π-SnSe (P213) by r2SCAN → theoretical V(dE_g/dV) 0.02 eV, bandgap shift per unit pressure -0.8 meV per GPa, theoretical volume deformation potential of the minimum direct band gap 0.00 eV
cubic La2O3 (Ia-3) by r2SCAN → theoretical V(dE_g/dV) -0.37 eV, bandgap shift per unit pressure 3.1 meV per GPa, theoretical volume deformation potential of the minimum direct band gap -1.04 eV
TiTa3O6 (R-3) by r²SCAN+U → theoretical V(dE_g/dV) -0.64 eV, bandgap shift per unit pressure 3.7 meV per GPa, theoretical volume deformation potential of the minimum direct band gap -1.32 eV